Calculated properties

| crystal | system | functional | remark | result |
|---|---|---|---|---|
| the reaction C6H6* → cyclo[CCHCHCHCHCH]* + H* on Si-terminated C49-TiSi2(021) (axes a < c < b) | - | harmonic transition-state theory on r2SCAN+rVV10//rev-vdW-DF2 | the same calculation in rev-vdW-DF2 missed its lab check on barriers | lg(k_fwd/s⁻¹) at 200 °C 1.8; lg(k_fwd/s⁻¹) at 300 °C 3.6; lg(k_fwd/s⁻¹) at 400 °C 4.9; log10 of the backward rate constant in site⁻¹ s⁻¹ at 300 °C and unit coverages -1.0; common logarithm of the reaction probability per molecule striking the surface from the gas at 300 °C -7.5 |
| Hf-doped ZnO (P63mc, 1.39% of Zn sites substituted, 5.9×10²⁰ cm⁻³) | neutral dopants arranged periodically, fixed undoped r2SCAN cell, without spin-orbit interaction | TASK on r2SCAN geometries | not checked against measurements | rms electron–impurity matrix element times supercell volume at momentum transfer 0.40 Å⁻¹, 0.54 eV from the band edge 100 eV Å³ |
| bare CoSi2(111), ending in a Si-Co-Si trilayer | O atom (bonded to C and Si) of intact adsorbed Si(OEt)4, coverage 0.91 per nm² | r2SCAN on r2SCAN+rVV10 geometries | - | atoms-in-molecules (AIM) charge on O in the ground state -1.38 e |
| pristine Cu(111) | ordered monolayer of the phosphonic acid C2H7O3P (R-PO(OH)2 → RPO3H* + ½ H2, R = ethyl), molecular coverage 3.64 nm⁻², 1 per periodic cell | rev-vdW-DF2 | this kind of calculation missed its lab check; such changes were mostly too negative | work function difference (coated minus uncoated) -1.02 eV |
| bare TiN(100) | reaction [C4H7O]* + Mo(cht)(CO)3 → [C4H7O]Mo(cht)(CO)2* + CO (Mo(cht)(CO)3 = tricarbonyl(cycloheptatriene)molybdenum) at a full inhibitor layer of butanal (bound by butanal → C4H7O* + ½ H2; 5.6 per nm²), 1.78 nm² cell, gas at 10 Pa | transition-state theory on r2SCAN+rVV10 | not checked against measurements; a spectator ligand has slipped on or left its metal; with estimated vibrations | log10(k_−1/s⁻¹) for the reverse step at 250 °C 8.1; log10 of the reaction probability per surface collision at 250 °C -30.4 |
| adlayer of tmeda on Si-terminated NiSi2(111) | 1.54 nm² cell, tmeda: tetramethylethylenediamine | rev-vdW-DF2 | not checked against measurements; lies above a mixture of thinner and denser layers in rev-vdW-DF2 | E_ads per adsorbate at 2.0 nm⁻² (average, negative = bound) -1.17 eV |
| TeOF → TeF + O (gas phase) | - | B2GP-PLYP-D3(BJ)//ωB97X-D3(BJ) | not checked against measurements | bond cleavage energy at 0 K 3.85 eV |
| NiAl(110) (clean surface) | N atom (bonded to H, and to 2 Al and Ni of the surface) of intact adsorbed NH, surface coverage 1.08 nm⁻² | RPBE ΔSCF on r2SCAN+rVV10 geometries | not checked against measurements | N 1s BE shift from N with 3 bonded H neighbors in NH3 vapor (WF of the adsorbate-free surface added) -4.06 eV |